Simulation summary

| compound | space group | system | method | density of states within about 0.4 eV of the Fermi level [states/eV per atom] |
|---|---|---|---|---|
| CaPd2In7 | No. 139 | neutral Ca-on-Pd antisite (CaPd), periodic cell with 30 atoms | HSE | 0.328 |
| chromium | No. 223 | substitutional Co impurity (CoCr) (12-fold site), substituted fraction x = 1/32 | HSE | 0.471 |